compound & space group & case & theory & remark & result \\
\hline
Li$_{2}$IrGa & No. 216 & (331) slab & r2SCAN & - & γ$_{surf}$ 1.14 J/m^2 \\
Ca$_{2}$Mn$_{3}$O$_{8}$ & No. 12 & (22$\bar{1}$) slab & r²SCAN+U & - & γ$_{surf}$ 1.28 J/m^2 \\
SrSn(AsO4)2 & C2/m & - & HSE06 & without LO-TO splitting & ω$_{max}$(Γ) 957 cm-1 \\
ZnGa2GeN4 & Pmn21 & temperature: 300 & r2SCAN & - & c-axis lattice thermal conductivity at 300 K from the Boltzmann transport equation with r2SCAN 94.85 W/(m·K) \\